First-principles data

When an ordered monolayer of the phosphonic acid C6H2F5O3P (R-PO(OH)2 → RPO3H* + ½ H2, R = pentafluorophenyl) on adsorbate-free Ta(110) surface (3.72 molecules per square nanometre, with 2 in the computational cell) is calculated with optB88-vdW on rev-vdW-DF2 geometries (remark: this kind of calculation missed its lab check; such changes were mostly too negative; noisy by about 0.05 eV), the WF shift vs. uncoated substrate is -0.94 eV.

We ran r²SCAN+rVV10 on rev-vdW-DF2 geometries on an ordered monolayer of the phosphonic acid C4H11O3P (R-PO(OH)2 → RPO3* + H2, R = butyl) on bare Al(111) (3.63 molecules per nm², 1 per cell) (remark: this kind of calculation missed its lab check; such changes were mostly too negative; a thicker slab binds a little more weakly) and found that its WF shift vs. uncoated substrate is -1.22 eV.

We ran BEEF-vdW on rev-vdW-DF2 geometries on an ordered monolayer of the amine C10H6F17N (R-NH2 → RNH2*, R = 1H,1H,2H,2H-perfluorodecyl) on bare Co(0001) (2.72 molecules per nm², 1 per cell) (remark: this kind of calculation missed its lab check; such changes were mostly too negative) and found that its WF shift vs. uncoated substrate is -1.01 eV.

When an ordered monolayer of the alkyne C6H10 (R-C≡CH → RCC* + ½ H2, R = butyl) on bare Ir(111) (3.93 molecules per nm², 1 per cell) is calculated with optB88-vdW on rev-vdW-DF2 geometries (remark: this kind of calculation missed its lab check; such changes were mostly too negative; noisy by about 0.05 eV), the WF shift vs. uncoated substrate is -1.85 eV.

We ran r²SCAN+rVV10 on rev-vdW-DF2 geometries on an ordered monolayer of the phosphonic acid C6H6F9O3P (R-PO(OH)2 → RPO3H* + H*, R = 1H,1H,2H,2H-perfluorohexyl, H* on a surface anion) on pristine anatase TiO2(101) (2.07 molecules per square nanometre, with 2 in the computational cell) (remark: this kind of calculation missed its lab check; such changes were mostly too negative) and found that its coating-induced vacuum level shift without band bending is -0.12 eV.

When an ordered monolayer of the thiol C11H24OS (R-SH → RS* + ½ H2, R = 11-hydroxyundecyl) on clean RuAl(110) (5.32 molecules per square nanometre, with 2 in the computational cell) is calculated with optB88-vdW on rev-vdW-DF2 geometries (remark: this kind of calculation missed its lab check; r2SCAN+rVV10's magnetism here may be an artefact; such changes were mostly too negative; noisy by about 0.05 eV), the WF shift vs. uncoated substrate is -0.09 eV.

When an ordered monolayer of the thiol C7H8S (R-SH → RS* + ½ H2, R = benzyl) on adsorbate-free Cu(100) surface (4.51 molecules per square nanometre, with 2 in the computational cell) is calculated with optB88-vdW on rev-vdW-DF2 geometries (remark: this kind of calculation missed its lab check; without the metal adatoms that real thiolates bind; such changes were mostly too negative; noisy by about 0.05 eV), the WF shift vs. uncoated substrate is -1.33 eV.

We ran optB88-vdW on rev-vdW-DF2 geometries on an ordered monolayer of the carboxylic acid C13H23F3O2 (R-COOH → RCOO* + ½ H2, R = 12,12,12-trifluorododecyl) on adsorbate-free Au(111) surface (3.92 molecules per square nanometre, with 2 in the computational cell) (remark: this kind of calculation missed its lab check; such changes were mostly too negative; noisy by about 0.05 eV; without the herringbone reconstruction) and found that its WF shift vs. uncoated substrate is 0.54 eV.

We ran BEEF-vdW on rev-vdW-DF2 geometries on an ordered monolayer of the phosphonic acid C6H6F9O3P (R-PO(OH)2 → RPO3H* + ½ H2, R = 1H,1H,2H,2H-perfluorohexyl) on adsorbate-free Rh(111) surface (2.3 molecules per square nanometre, with 1 in the computational cell) (remark: this kind of calculation missed its lab check; such changes were mostly too negative) and found that its WF shift vs. uncoated substrate is -0.39 eV.

When an ordered monolayer of the carboxylic acid C12H24O3 (R-COOH → RCOO* + ½ H2, R = 11-hydroxyundecyl) on bare Ni(111) (3.85 molecules per nm², 1 per cell) is calculated with r²SCAN+rVV10 on rev-vdW-DF2 geometries (remark: this kind of calculation missed its lab check; such changes were mostly too negative), the WF shift vs. uncoated substrate is -0.72 eV.

When an ordered monolayer of the amine C12H27N (R-NH2 → RNH2*, R = dodecyl) on clean RuO2(110) (2.55 molecules per square nanometre, with 1 in the computational cell) is calculated with BEEF-vdW on rev-vdW-DF2 geometries (remark: this kind of calculation missed its lab check; r2SCAN+rVV10's magnetism here may be an artefact; such changes were mostly too negative; without spin, though the layer may be magnetic), the WF shift vs. uncoated substrate is -1.76 eV.